one-shot HSE06 on r2SCAN+rVV10 orbitals and geometries gives a free-standing (100) film of 5 cation layers cut from cubic (Fm-3m) ZrO2 (bare, held to its symmetry) (remark: not checked against measurements) a parent-crystal ΔE vs. bulk monoclinic (P21/c) of 174.4 meV per cation.
PBEsol on r2SCAN+rVV10 geometries gives a freestanding HfO2 membrane with (001) faces and 2 cation layers, derived from the polar oIII polymorph (Pca2_1) (polar axis c, with 1 × (F⁻ added on the positive face and O replaced by F on the negative face) per 26 Å² cell, faces named by its polarization as cut) (remark: not checked against measurements) a parent-crystal ΔE vs. bulk monoclinic (P21/c) of 60.0 meV per cation.
r2SCAN on r2SCAN+rVV10 geometries predicts that a freestanding Hf0.5Zr0.5O2 membrane with (101) faces and 8 cation layers, derived from the polar oIII polymorph (Pca2_1) (polar axis c, Hf and Zr in alternate planes, with 3 × (O replaced by 2 F) on each face per 37 Å² cell) (remark: not checked against measurements) has a parent-crystal ΔE vs. bulk monoclinic (P21/c) of 54.6 meV per cation and a vacuum-level shift on going from the negatively to the positively polarised face of -0.96 eV.